Simulation summary

Compound  Case  Theory  Remark  in-plane IR intensity per cell (x + y) [km/mol]
(101)-oriented alpha-cristobalite SiO<sub>2</sub> with 4.9 Q3 Si-OH surface sites per nm²  band of the antisymmetric C-H stretch of CH3 bonded to N (the lower in wavenumber of 2 such; 3 modes per cell) at the reacting site after the step O-SiMe3* + Sn(NMe2)4 → O-Sn(NMe2)3* + SiMe3(NMe2) (earlier: SiMe3(NMe2) binds at O-H and loses NMe2 as HNMe2), 1.6 nm² surface cell  PBEsol  not checked against measurements; the product may have lower forms; rough, from few k-points  67